{"compound": "ordered Zr0.5Ti0.5O", "space_group": "P321", "method": "PBEsol", "remark": "doubtful: it includes the strain energy of another functional's geometry", "formation energy referenced to the P-62m phases of TiO and ZrO [meV atom⁻¹]": 42.76}